When tetragonal CdPbSn2S4 (P4/mmm) is calculated with r2SCAN meta-GGA (remark: doubtful: the cell and its end members may not have kept one structure), the mixing enthalpy with respect to Pm-3m Sn3CdS4 and Pm-3m Pb3CdS4 is 3.511 meV per atom.
We ran GGA-PBEsol on tetragonal ZnW4Ta5 (P4/mmm) (remark: without LO-TO splitting) and found that its highest optical phonon frequency at Γ is 202 cm-1.
When the hexagonal AlNbZrC (11-20) surface (P-6m2) (6.3 Å thick layer) is calculated with SOGGA (remark: doubtful: it includes the strain energy of another functional's geometry), the E_surf is 2.54 J/m^2.
When a 2D sheet of orthorhombic LaAt3 (Cmcm) (1-layer slab) is calculated with DFT-LDA, the hole effective mass (harmonic mean over directions) is 0.372 mₑ.
We ran GGA-PBEsol on the monoclinic BiRhSr (100) surface (P2_1/m) (10.9 Å thick layer) and found that its E_vac − EF is 3.14 eV.
When the rhombohedral Ge2Te3 (11-20) surface (R-3m) (8.1 Å thick layer) is calculated with mBEEF, the E_vac − EF is 5.07 eV.
We ran GGA-PBEsol on the neutral point defect V_{Zn} (4-fold site) in tetragonal GaZn3Sr (I4mm) (supercell of 25 atoms) and found that its density of states within about 0.4 eV of the Fermi energy is 0.463 states/eV per atom.
We ran GGA-PBEsol on the neutral point defect V_{Tl} in monoclinic TlNaS3 (Cm) (supercell of 30 atoms) and found that its average nearest-neighbor outward relaxation at the defect site is 0.127 Å and its greatest distance moved by any host atom is 0.396 Å.
We ran r2SCAN meta-GGA on trigonal Mn2PbO6 (P-31m) (remark: not the ground state) and found that its cell volume per atom is 10.7 Å³ per atom.
When the point defect Br_{O} (3-fold site) in orthorhombic ordered Sn0.5Si0.5O2 (Cmmm) (1-in-16 replacement) is calculated with r2SCAN meta-GGA, the average distance from the dopant site to its nearest neighbor is 2.286 Å and the ΔV/V (per-atom volumes) is 12.50 %.
We ran DFT-LDA on the rhombohedral BiGaTe2 (10-10) surface (R-3m) (5.1 Å thick layer) and found that its E_vac − E_CBM is 4.44 eV.
When monoclinic Al7Ni5Pt2 (P2/m) is calculated with r2SCAN meta-GGA, the average distance from Ni to its 8 nearest neighbors is 2.502 Å.